DFT results

Q: What does RPBE//rev-vdW-DF2 give for the reaction CH3C(C)NC(CH3)NC(CH2)CH2* → CH3C(N)NC(CH2)CH2* + CH3CC* on Cu(111) (remark: not checked against measurements)?
A: The energy change of the surface reaction, each species adsorbed on its own is -0.08 eV.